First-principles data

We ran RPBE ΔSCF on r²SCAN+rVV10 geometries on an O atom (in C3H5O; bonded to C, and to Ir of the surface) of reacted EtCOOH (split into C3H5O (on Ir and O) and OH (on Ir)) on (2×2)-O_fcc/Ir(111) at θ_O = 0.25 (adsorbed at a surface density of 0.98 × 10¹⁴ per cm²) (remark: its lab check passed, but had no case like this; other products may be lower) and found that its O 1s binding energy (referenced to the Fermi level, calibrated to one measured line) is 531.13 eV.
We ran r²SCAN ΔSCF on r²SCAN+rVV10 geometries on a surface O atom (bonded to H and 2 Hf; 0.3 Å below the adsorbate-free surface's top heavy atom) beside the adsorbed product of the step O-H* + Ru(EtCp)2 → O-Ru(EtCp)* + EtCpH on monoclinic HfO₂(1̄11) hydroxylated to 2.3 bridged and 2.3 terminal OH groups/nm² (adsorbed at a surface density of 0.76 × 10¹⁴ per cm²) (remark: its lab check passed, but had no case like this; the product may have lower forms) and found that its O 1s XPS peak position on a binding-energy scale zeroed at the adsorbate-free surface's vacuum level and calibrated with one measured line is 536.31 eV, its ΔBE(O 1s) vs. the substrate peak is 1.10 eV, its O 1s core-level shift excluding final-state screening, relative to the same line of the substrate is 0.16 eV and its final-state contribution to the O 1s core-level shift relative to the substrate peak is 0.94 eV.
When a surface O atom (bonded to Si, and to Mo of the adsorbate; 0.3 Å below the adsorbate-free surface's top heavy atom) beside the adsorbed product of the step O-MoCl4* + AlMe3 → O-MoMeCl3* + AlMe2Cl (earlier: MoCl5 binds at O-H and loses Cl as HCl) on low-cristobalite SiO₂ (101) facet terminated by single silanols at 4.9/nm² (adsorbed at a surface density of 0.61 × 10¹⁴ per cm²) is calculated with PBEsol ΔSCF on r²SCAN+rVV10 geometries (remark: its lab check passed, but had no case like this; the product may have lower forms), the O 1s XPS peak position on a binding-energy scale zeroed at the adsorbate-free surface's vacuum level and calibrated with one measured line is 538.39 eV and the ΔBE(O 1s) vs. the substrate peak is 0.45 eV.
We ran HSE06 ΔSCF on r²SCAN+rVV10 geometries on an O atom (bonded to Mo; one of 2 alike) of intact adsorbed MoO2Cl2 on Si0.5Ge0.5(100), with OH on each dimer's Si and H on its Ge, on alternate sides of the row (coverage 0.82 per nm²) (remark: its lab check passed, but had no case like this; one random arrangement of the alloy; at best metastable, as a reacted form is lower; less sure, as electrons probably drifted into a level that the hole pulls down) and found that its O 1s XPS peak position on a binding-energy scale zeroed at the adsorbate-free surface's vacuum level and calibrated with one measured line is 535.39 eV.
When an O atom (bonded to H and C) of intact adsorbed CF3COOH on hydroxylated α-Al2O3(0001), with 15.3 bridging OH per nm² (coverage 0.73 per nm²) is calculated with r²SCAN ΔSCF on r²SCAN+rVV10 geometries (remark: its lab check passed, but had no case like this; partly dissociated, with a bond stretched by over 18%), the O 1s XPS peak position on a binding-energy scale zeroed at the adsorbate-free surface's vacuum level and calibrated with one measured line is 537.16 eV, the ΔBE(O 1s) vs. the substrate peak is 2.92 eV, the O 1s core-level shift excluding final-state screening, relative to the same line of the substrate is 2.22 eV and the final-state contribution to the O 1s core-level shift relative to the substrate peak is 0.70 eV.
We ran r²SCAN ΔSCF on r²SCAN+rVV10 geometries on an O atom (bonded to 2 C) of gaseous 1-methoxy-2-methyl-2-propanol (Hmmp) (isolated molecule) and found that its vacuum-referenced O 1s core-level binding energy calibrated against one experimental peak is 538.57 eV, its E_B(O 1s) − E_B(O 1s of O bonded to 2 H in gas-phase H₂O) is -1.33 eV, its O 1s CLS in the initial-state approximation, relative to O bonded to 2 H in an isolated H₂O molecule is 0.30 eV and its screening term in ΔE_B(O 1s) relative to O bound to 2 H in H₂O(g) is -1.63 eV.
We ran r²SCAN ΔSCF on r²SCAN+rVV10 geometries on an O atom (bonded to C and Hf; one of 2 alike) of intact adsorbed Hf(OMe)4 on p(2×1)-O/Mo(110) (0.5 ML, threefold hollow) (adsorbed at a surface density of 0.89 × 10¹⁴ per cm²) (remark: its lab check passed, but had no case like this; the hole is probably overscreened in this small cell) and found that its O 1s binding energy (referenced to the Fermi level, calibrated to one measured line) is 531.35 eV.